{"compound": "ordered Cs0.5K0.5(101) surface", "space_group": "No. 123", "system": "11.7 Å film", "method": "GGA-PBE", "WF [eV]": 2.17}
{"compound": "ordered WS1.5Se0.5", "space_group": "No. 8", "system": "two-dimensional (2D) nanosheet, 2 layers", "method": "HSE06@PBE", "remark": "doubtful", "ionisation energy [eV]": 5.29}
{"compound": "dipalladium silicide", "space_group": "No. 157", "system": "Ge incorporated on the Si sublattice (site 2 of 2), 1 in 9", "method": "GGA-PBEsol", "substitution energy E_sub [eV]": 0.77}
{"compound": "ZrTiSe4", "space_group": "P2/m", "method": "PBE+D3(BJ)", "length of lattice vector a [Å]": 5.930, "b [Å]": 3.613, "lattice parameter c [Å]": 6.267}